First-principles data

| Compound | Space group | Case | Theory | Remark | Result |
|---|---|---|---|---|---|
| ordered Mg0.5Hg0.5SnAs0.5P1.5 | P1, No. 1 | - | MACE-MPA-0 (machine-learned potential) | - | shear modulus (Hill average) 17.70 GPa; Young's modulus (Hill average) 48.38 GPa; highest zone-centre vibration of the computed cell 344.7 cm⁻¹; energy of mixing from MgHgSn2As4 and MgHgSn2P4 in the I-4 structure 2.819 meV/atom; Poisson's ratio (Hill average) 0.367; longitudinal speed of sound in a polycrystal 4.112 km/s |
| Al1 La1 S1 Se1 | Pm, No. 6 | - | DFT (PBEsol) | - | formation energy -1.42 eV/atom |
| CdMg2S2Se | R3m | at 4 GPa | HSE06 hybrid DFT | - | calculated smallest direct gap 2.714 eV |
| Mo1 Se2 Ta1 Te2 | P3m1, No. 156 | ε_biax = +0.8% in the (0001) plane | r²SCAN+rVV10 | - | calculated band gap 0.00 eV |
| Ba1 Cu1 | R-3m, No. 166 | - | vdW-DF2 | - | formation energy -0.22 eV/atom |
| Li2GaAlSe4 | I-42m | - | r2SCAN meta-GGA | - | volume 22.9 Å³/atom |
| Ir4Sb3AsSe4 | R3 | - | DFT (PBEsol) | - | hole mass (harmonic mean over directions) 0.388 m_e; shear modulus (Hill average) 89.93 GPa; Young's modulus (Hill average) 225.9 GPa; highest zone-centre vibration of the computed cell 247.9 cm⁻¹; energy of mixing from IrSbSe and IrAsSe in the P213 structure 20.55 meV/atom; Poisson's ratio (Hill average) 0.256 |
| C1 N2 Nb1 Ta5 | P3m1, No. 156 | - | PET-OMat-S (machine-learned potential) | - | shear modulus (Hill average) 95.50 GPa; Young's modulus (Hill average) 253.3 GPa; elastic constant C11 384.1 GPa; elastic constant C12 142.2 GPa; elastic constant C13 179.1 GPa; elastic constant C33 421.9 GPa |
| ordered CdAl0.75Ga0.25AsO | P1, No. 1 | - | r2SCAN meta-GGA | doubtful | static dielectric constant 13.1 |
| Ni6 Ti1 Zn1 | Cmmm, No. 65 | - | HISS | - | volume 11.1 Å³/atom |
| Al7 As3 N2 P2 | R3m, No. 160 | - | SCAN | - | calculated band gap 0.00 eV |
| ordered CuIn0.5Ga0.5S2 | I-42m, No. 121 | - | PBEsol+D3(BJ) | - | electron effective mass 0.07 m_e |